DFT results

[DFT-PBE] Ag3IrTi4 (space group P4/mmm, no. 123) (remark: doubtful: it includes the strain energy of another functional's geometry): formation energy = -0.10 eV per atom
[DFT-PBEsol] Pd3Co2Si10 (space group I4/mmm, no. 139): formation energy = -0.41 eV per atom
[SevenNet-l3i5 (machine-learned potential)] Cd7S6Se (space group R3m): formation energy = -0.64 eV per atom
[DFT (LDA)] Ga5N2As3 (space group Imm2, no. 44) (remark: doubtful: it includes the strain energy of another functional's geometry): formation energy = -0.25 eV per atom
[DFT-PBEsol] Ag2NiSn (space group Pmmn): formation energy = 0.00 eV per atom
[DFT-PBEsol] AgLiF2 (space group C2/m, no. 12): formation energy = -1.95 eV per atom
[DFT-PBE] PdPtSi (space group I-4m2, no. 119): formation energy = -0.66 eV per atom
[PBE+U] MnCo3Li3O8 (space group R-3m, no. 166): formation energy = -1.79 eV per atom
[PET-OMat-S (machine-learned potential)] MoCrN2 (space group Pmm2, no. 25): formation energy = -0.47 eV per atom
[DFT (LDA)] ScB3N4 (space group Pmm2, no. 25) (remark: doubtful: it includes the strain energy of another functional's geometry): formation energy = -0.93 eV per atom
[SevenNet-l3i5+D3(BJ) (machine-learned potential)] ScLuO2I2 (space group P4mm, no. 99): formation energy = -2.83 eV per atom
[DFT-PBEsol] Ni4Pd3 (space group R3m, no. 160), ferromagnetic order: formation energy = 0.08 eV per atom